Computed values

PBEsol run on TaNb₅As₃P₃ (Imm2), neutral phosphorus vacancy (V(P)) (site 1 of 3), 48-atom simulation cell finished: density of states N(E) averaged over approximately EF ± 0.4 eV = 0.335 states/eV per atom
PET-OMat-S (machine-learned potential) run on Ta4ZnC2P (P-6m2), Ga substituting for Zn, 1 in 4 finished: substitutional energy = -0.61 eV
HSE06 run on Ga₂AlBAs₄ (P-42m), neutral arsenic vacancy (V(As)), 64-atom simulation cell finished: calculated largest energy gap near the Fermi level = 0.944 eV, calculated HOMO-LUMO gap = 0.000 eV
PET-OMat-S (machine-learned potential) run on Sc₄RuZnGa₂ (R-3m) finished: ΔEf = -0.57 eV per atom